{"formula": "Fe₅Ni₃", "sg": "I4/mmm", "xc": "r²SCAN", "formation energy from the elements [eV per atom]": -0.01}
{"formula": "SrB₂Te₄", "sg": "I422", "xc": "GGA-PBEsol", "formation energy from the elements [eV per atom]": -0.25}
{"formula": "Hg₂Ge₂PAs₃", "sg": "C2", "xc": "SevenNet-l3i5 (machine-learned potential)", "formation energy from the elements [eV per atom]": 0.04}
{"formula": "GaAl₅SbAs₅", "sg": "Pmm2", "xc": "LDA", "remark": "doubtful: it includes the strain energy of another functional's geometry", "formation energy from the elements [eV per atom]": -0.40}
{"formula": "PdPt", "sg": "Cmmm", "xc": "optPBE-vdW", "remark": "doubtful: it includes the strain energy of another functional's geometry", "formation energy from the elements [eV per atom]": 0.02}
{"formula": "C₄H₉Sb₇", "sg": "P2₁/m", "xc": "rVV10", "formation energy from the elements [eV per atom]": 0.26}
{"formula": "W₂N₃I₃", "sg": "Pm", "xc": "r2SCAN+rVV10", "formation energy from the elements [eV per atom]": -0.23}
{"formula": "HgMg₃S₃Te", "sg": "R3m", "xc": "GGA-PBEsol", "formation energy from the elements [eV per atom]": -1.00}
{"formula": "RuPt₂CoGe₂", "sg": "P6̄m2", "xc": "MACE-MPA-0 (machine-learned potential)", "formation energy from the elements [eV per atom]": -0.15}
{"formula": "Tl₂Te₅", "sg": "C2/m", "xc": "OFR2", "remark": "doubtful: it includes the strain energy of another functional's geometry", "formation energy from the elements [eV per atom]": -0.13}
{"formula": "ScAgSi", "sg": "P6̄2m", "xc": "rev-vdW-DF2", "formation energy from the elements [eV per atom]": -0.54}
{"formula": "Au₃Ni₅", "sg": "I4̄m2", "xc": "LDA", "remark": "doubtful: it includes the strain energy of another functional's geometry", "formation energy from the elements [eV per atom]": 0.10}
{"formula": "LiHfPtGa", "sg": "F4̄3m", "xc": "MACE-MPA-0 (machine-learned potential)", "formation energy from the elements [eV per atom]": -0.81}
{"formula": "Al₅Ni₄", "sg": "I4/mmm", "xc": "SevenNet-l3i5 (machine-learned potential)", "formation energy from the elements [eV per atom]": -0.41}
{"formula": "Fe2Co3Ge", "sg": "P-3m1", "xc": "LDA", "formation energy from the elements [eV per atom]": -0.11}
{"formula": "NbRu₂Zn", "sg": "Fm3̄m", "xc": "r²SCAN", "formation energy from the elements [eV per atom]": -0.33}